DFT results

We ran PBE0-D3(BJ)//ωB97X-D3(BJ) on the gas-phase ion-pair formation e⁻ + TaCl5(PMe3) → TaCl4(PMe3)⁺ + Cl⁻ + e⁻ (remark: not checked against measurements) and found that its 0 K thermochemical limit for the reaction is 6.57 eV.
When a rutile cell of 8 TiO₂ formula units in which germanium replaces 1 of the titanium atoms ((001) epilayer with +2% strain along both in-plane directions, space group C2/m, axes as in undistorted rutile, ordered a ≤ b) is calculated with DFT (LDA) (remark: the same calculation in r2SCAN+rVV10 missed its lab check; functionals disagree on whether it's polar; r2SCAN+rVV10 missed a lab check of how strain shifts anatase's soft mode; undoped rutile TiO2 comes out much too soft), the polar soft-mode frequency ω_SM along a is 45 cm⁻¹, the soft-mode frequency (E ∥ b) is 45 cm⁻¹, the soft-mode frequency (E ∥ c) is 99 cm⁻¹, the soft-mode fraction of the ionic dielectric constant along a is 0.58, the soft-mode fraction of the ionic dielectric tensor component ε_ion,bb is 0.58 and the ratio of the soft-mode dielectric strength to the ionic permittivity along c is 0.63.
When the gas-phase reaction AlMe3 + HF → AlMe2F + CH4 is calculated with ωB97M-V//PBE0-D3(BJ), the heat of reaction at 298 K (ΔH, negative if exothermic) is -195.6 kJ/mol, the reaction Gibbs free energy at 298 K and 1 bar is -196 kJ/mol, the reaction Gibbs free energy at 500 K and 1 bar is -197 kJ/mol and the reaction Gibbs free energy at 700 K and 1 bar is -197 kJ/mol.
When an isolated neutral B–As atom pair (lowest state found, impact parameter b = 0, vs. E_cm) is calculated with scalar-relativistic r2SCAN (remark: not checked against measurements), the r_min at 1 eV is 1.398 Å, the r_min at 3 eV is 1.332 Å, the r_min at 10 eV is 1.191 Å, the r_min at 30 eV is 0.994 Å, the r_min at 100 eV is 0.735 Å and the r_min at 300 eV is 0.531 Å.
We ran r2SCAN molecular dynamics on a recoiling C atom in carborundum (P6₃mc) (4H structure, one of the nonequivalent lattice sites, 4-fold coordinated by Si, 192-atom simulation cell, T = 0 K, initial velocity ~3° from directly toward a bonded atom, at 3° to a nearest-neighbor direction and 68° to the c-axis, aimed 0.1 Å wide of the Si atom 1.9 Å ahead) (remark: not checked against measurements) and found that its TDE for any surviving defect is 41.0 eV and its threshold displacement energy for Frenkel pair formation (not necessarily involving the struck atom) is 41.0 eV.
We ran rev-vdW-DF2//r2SCAN+rVV10 on the etch step (*Si)SiI3 + HCl(g) → *SiH + SiI3Cl(g) (HCl breaking the last Si-Si back bond) on H-terminated Si(111) (one H per surface Si atom) (in-plane cell area of 1.15 nm²) (remark: r2SCAN+rVV10 missed its lab check on barriers; a lower path may exist) and found that its forward barrier from the adsorbed state is 2.16 eV, its transition state energy E_TS referenced to the free reactants is 1.92 eV, its reverse activation energy relative to the adsorbed products is 2.60 eV and its largest forward energy span between any two states of the reaction profile, including desorption is 2.16 eV.
When self-trapped holes (a peroxide at charge +2) in amorphous In-Ga-Zn oxide (In:Ga:Zn = 5:1:3) (on atoms within a few Å of an O site at the top of the valence band, originally bonded to Zn at 2.00 Å, In at 2.09 Å, In at 2.14 Å) is calculated with DFT (r2SCAN) (remark: a learned potential made the glass; not checked against measurements, and a related check on crystals missed; a single hole may be bound too weakly; one site in one model; the holes would rather be in the valence band), the donor ionization energy (+/0) is 1.22 eV and the charge-state transition level (+/0) referenced to the VBM is -0.06 eV.
When the gas-phase dissociative electron attachment e⁻ + Me2S2 → CH3SSCH2⁻ + H (parent molecule: dimethyl disulfide) is calculated with r2SCAN-D4//ωB97X-D3(BJ) (remark: not checked against measurements), the 0 K thermochemical limit for the reaction is 2.31 eV.
We ran DFT (r2SCAN) on O-site N in amorphous Ga-Zn mixed oxide ([Ga]:[Zn] = 1:2) (charge +1, as N bonded to an O, with O bonded to Zn at 1.94 Å, Zn at 1.97 Å, and N bonded to Ga at 1.90 Å, Ga at 1.92 Å) (remark: a learned potential made the glass) and found that its O–N bond length is 1.544 Å, its highest defect-mode frequency in the harmonic, fixed-host approximation is 767 cm⁻¹, its net charge on that O (Bader partitioning) is -0.88 e and its net charge on that N (Bader partitioning) is -0.92 e.
When a Zn atom (bonded to 5 O at 1.90 to 2.18 Å) in amorphous InGaZnO₄ (quenched sample no. 2, free of defects) is calculated with LAK on r2SCAN geometries (remark: such values missed their lab check; a learned potential made the glass), the ⁶⁷Zn quadrupole coupling constant (C_Q) is -18.0 MHz.
When an isolated neutral C–Ag atom pair (state: lowest found, energy reference: free atoms) is calculated with scalar-relativistic MP2 (remark: not checked against measurements), the E_int at R = 0.45 Å is 794.9 eV, the E_int at R = 0.5 Å is 595.3 eV, the E_int at R = 0.6 Å is 335.8 eV, the E_int at R = 0.7 Å is 187.5 eV, the E_int at R = 0.8 Å is 106.7 eV and the E_int at R = 0.9 Å is 62.27 eV.
We ran r2SCAN-D4//ωB97X-D3(BJ) on gas-phase negative ion formation via e⁻ + TiClBr₂ → TiClBr⁻ + Br (remark: not checked against measurements; a ground state's spin is unsure) and found that its 0 K thermochemical limit for the reaction is 2.58 eV.
We ran hybrid DFT (HSE06) on monoclinic P21/c Hf₀.₅Zr₀.₅O₂ co-doped with Y (12.5%) and W (6.25%) on the cation sublattice (cell and ions relaxed to zero stress, single Hf₁₃Zr₁₃Y₄W₂O₆₄ SQS cell) (remark: not checked against measurements) and found that its ε_∞ (mean) is 4.41.
When an interstitial O atom in a stack of amorphous SiO₂ between two W(110) electrodes, with 1.8 excess O atoms per nm² (1.2 angstrom from the electrode's outer atomic plane at interface no. 1, 8.8×10¹³ per square centimetre) is calculated with DFT-PBEsol (remark: one site in one model; not checked against measurements), the E_f at the electrode's E_F (O₂ molecule reference) is -4.22 eV.
We ran HSE06 on r2SCAN geometries on a Zn atom (bonded to 4 O; 3.72 Å from the defect) at interstitial H (charge -1; as a hydroxyl; nearest metals Zn at 2.4 Å, Zn at 2.5 Å, Zn at 2.6 Å, In at 2.8 Å and Zn at 3.1 Å) in amorphous In-Ga-Zn-O (In:Ga:Zn = 1:1:2) (remark: such values missed their lab check; a learned potential made the glass; it may ionize in a larger cell; metals trap two of the electrons, and in HSE06 such forms are almost never as stable as charge +1) and found that its ⁶⁷Zn quadrupole coupling constant (C_Q) is -14.1 MHz.
When As on Be's site in wurtzite BeO (P63mc) (with the pure elements as reservoirs) is calculated with hybrid DFT (HSE06) (remark: not checked against measurements), the defect formation energy of the -3 charge state for E_F at the valence band edge is 30.78 eV.
We ran transition-state theory on PBE0-D3(BJ) on the gas-phase reaction NiI2 + H2 → NiHI + HI (remark: not checked against measurements; the saddle lies below the separated products; oxidative addition wasn't searched) and found that its log10 of the pseudo-first-order rate constant in s⁻¹ at 100 Pa of co-reactant and 200 °C is -8.1, its log10 of the pseudo-first-order rate constant in s⁻¹ at 100 Pa of co-reactant and 300 °C is -5.1 and its log10 of the pseudo-first-order rate constant in s⁻¹ at 100 Pa of co-reactant and 400 °C is -3.3.
When an isolated neutral K–In atom pair (lowest state found, impact parameter b = 0, vs. E_cm) is calculated with scalar-relativistic LDA (remark: not checked against measurements), the r_min at 1 eV is 2.306 Å, the r_min at 3 eV is 2.052 Å, the r_min at 10 eV is 1.721 Å, the r_min at 30 eV is 1.417 Å, the r_min at 100 eV is 1.094 Å and the r_min at 300 eV is 0.828 Å.
We ran rev-vdW-DF2 on AlH₂(N(CH₃)₃)* → AlH(N(CH₃)₃)* + H* on Al-terminated Al₃Ti(110) and found that its aluminum-hydrogen distance in the activated complex (bond being broken) is 2.09 Å, its absolute value of the transition-state imaginary frequency, frozen slab is 86 cm⁻¹, its net atomic Bader charges summed over the adsorbate in the transition state is -0.87 e and its zero-point energy contribution to the forward activation barrier is -0.06 eV.
We ran transition-state theory on optB88-vdW//r2SCAN+rVV10 on the reaction MoO2Br2 → MoOBr2* + O* on bare Mo(110) slab (at a gas pressure of 10 Pa, in a 1.12 nm² simulation cell) (remark: r2SCAN+rVV10 missed its lab check on sticking probabilities; a higher saddle may lie on the way; a structure isn't fully relaxed; an unconfirmed saddle; the adsorbed molecule has a nearly broken bond; with estimated vibrations) and found that its log10 of the first-order rate constant for reaction of the adsorbed species, in s⁻¹, at 250 °C is 11.6.
We ran hybrid DFT (HSE06) on substitutional In on an Al site near the amorphous Al₂O₃/amorphous InGaZn₄O₇ interface (distance to interface 1 = 2.1 Å, in a-Al₂O₃, O coordination number 4) (remark: one site in one model; shallow levels aren't counted) and found that its stable defect charge from VBM to CBM of amorphous InGaZn₄O₇ is 0.00 e.
We ran harmonic transition-state theory on r2SCAN+rVV10//rev-vdW-DF2 on the reaction W(OH)* → WO* + H* on Si-terminated tetragonal WSi2(112) (remark: the same calculation in rev-vdW-DF2 missed its lab check on barriers; the barrier may be too low, as DFT didn't follow the whole path) and found that its log10 k_fwd (s⁻¹) at 200 °C is -0.7, its log10 k_fwd (s⁻¹) at 300 °C is 1.5, its log10 k_fwd (s⁻¹) at 400 °C is 3.1 and its log10(k_rev/s⁻¹) at 300 °C, per site at unit coverages is -2.2.
When the reaction Co(iPr-amd)* → Co(CH3CH(CH3)NC(CH2)NCH(CH3)CH3)* + H* on Si-terminated CoSi2(111) (iPr-amd: N,N'-diisopropylacetamidinate) is calculated with harmonic transition-state theory on optB88-vdW//rev-vdW-DF2 (remark: the same calculation in rev-vdW-DF2 missed its lab check on barriers), the log10 k_fwd (s⁻¹) at 200 °C is -3.6, the log10 k_fwd (s⁻¹) at 300 °C is -0.7, the log10 k_fwd (s⁻¹) at 400 °C is 1.3 and the log10(k_rev/s⁻¹) at 300 °C, per site at unit coverages is 6.3.
When an isolated neutral Tc–Lu atom pair (lowest state found, impact parameter b = 0, vs. E_cm) is calculated with scalar-relativistic MP2 (remark: not checked against measurements; far from CCSD(T), as second order isn't enough), the r_min at 10 eV is 1.499 Å and the r_min at 30 eV is 1.344 Å.